Simulation summary

Formula & System & Method & Remark & Core-level Hf 4f7/2 binding energy (from the vacuum level of the adsorbate-free surface, calibrated to one measured line) [eV] \\
\hline
bare monoclinic HfO2(-111) & surface Hf atom (bonded to 6 O, and to F of the adsorbate; 1.3 Å below the adsorbate-free surface's top heavy atom; one of 2 alike) beside intact adsorbed WF6, coverage 0.76 per nm² & r2SCAN ΔSCF on r2SCAN+rVV10 geometries & its lab check passed, but had no case like this; its calibration, in a metal, may not carry over; at best metastable, as a reacted form is lower; less sure for a transition metal in a compound & 21.72 \\